Simulation summary

Calculations on SrRuO3 (Imma) with hybrid DFT (HSE06) yield a net magnetic moment of 0.4 μB/atom. Experiment gives SrRuO3 (orthorhombic perovskite, Pnma) a saturation moment per atom of 0.28 μB.

Calculations on monoclinic Cs1 Ga1 Se2 (C2/c) with DFT (PBEsol) yield a volume of 33 Å³/atom.

Calculations on monoclinic Bi2 Fe1 O6 Sn1 (P2₁/c) with HSE12s yield a largest spin moment on one atom of 3.634 μB.

Calculations on a Pb atom occupying an In lattice site (Pb_In) in orthorhombic Au4 In1 Zn3 (Pmma) (1 of 4 replaced) with DFT (PBEsol) yield a mean distance from the doped site to its 14 nearest neighbours of 3.098 Å and a change in volume per atom of 2.337 %.

Calculations on rhombohedral ordered Hg₀.₅Zn₀.₅S (112̄0) (R3m) (5.9 Å thick layer) with DFT (PBEsol) yield an electron affinity of 4.3 eV.

Calculations on hexagonal Ge1 Ir1 Zn2 (P6₃/mmc) with rev-vdW-DF2 (remark: doubtful: it includes the strain energy of another functional's geometry) yield a formation energy of -0.2 eV/atom.

With DFT-LDA, we obtain for a (110) film of Ru2Co2NiSi10 (about 9 Å thick (on the ordered crystal's own axes), with Ir for the outermost Co) a density of states within about 0.2 eV of the Fermi level of 0.345 states/eV per atom.

Calculations on the (100) surface of Hf2Ti2BiSb (I4mm) (4.0 Å film) with HISS (remark: doubtful: it includes the strain energy of another functional's geometry) yield a surface energy of 1.7 J/m2.

Calculations on tetragonal Ga2 Se1 Si1 (110) (I4̄2d) (10.0 Å thick layer) with DFT (r2SCAN) yield a surface energy of 0.7 J/m2.

With DFT (PBEsol), we obtain for an Ag atom occupying a Ca lattice site (Ag_Ca) (8-fold site) in rhombohedral Ca4 Ir1 O6 (R3̄c) (1 of 16 replaced) a net spin moment of the cell of 5 μB and a largest spin moment on one atom of 0.579 μB.

With hybrid DFT (HSE06), we obtain for trigonal Cd2 Mg1 S3 (101̄0) (P3̄m1) (13.1 Å thick layer) a calculated band gap of 2.0 eV.

With HSE12s+SOC, we obtain for cubic Ga1 Ge1 Pt1 (110) (F4̄3m) (10.5 Å thick layer) a calculated band gap of 0.0 eV.